Calculated properties

With r2SCAN+rVV10, we obtain for t-ZrO2 (P42/nmc) (in-plane lattice fixed to the polar phase's (101) plane at -1% biaxial strain, most stable orientation of this phase) (remark: this method missed its lab check) an energy relative to the polar o-phase (Pca2_1) film of 28.5 meV per formula unit.